r2SCAN+rVV10 predicts that the etch step (*Si)Si(OH)3 + HF(g) → *SiH + SiF(OH)3(g) (HF breaking the last Si-Si back bond; once the site has reacted with 2 H2O) on Si(111) with one H bonded to every outermost Si atom (1.15 nm² surface cell) has a new silicon–hydrogen bond length in the product of 1.47 Å.